| compound | space group | method | remark | direction-averaged hole mass mh (harmonic mean) [mₑ] |
|---|---|---|---|---|
| Rb2ThBr2I4 | C2/m | PBEsol | doubtful | 1.221 |
| Cs2KRhCl6 | Fm-3m, #225 | r2SCAN | - | 3.990 |
| Be2Al2Si2P3N3 | P1, #1 | PBEsol | doubtful | 0.645 |
| RbLiF2 | Cmcm, #63 | HSE06 | doubtful | 3.615 |
| MgGa2GeN4 | I-42m, #121 | MGGAC | - | 0.625 |
| RbKMg2As2 | P4mm, #99 | r2SCAN | - | 0.660 |
| PbSWO6 | P3 | PBEsol | doubtful | 2.358 |
| BeCN2 | I-4m2, #119 | TPSS | doubtful | 0.766 |
| RaCd2P2 | P-3m1, #164 | WC | - | 0.108 |
| Rb2NbSeBr4Cl | I4mm | PBEsol | doubtful | 1.243 |
| MgHfF6 | Fm-3m | r2SCAN | doubtful | 3.403 |
| calcium trisulfide (CaS3) | Aea2, #41 | PBEsol+D3(BJ) | - | 0.557 |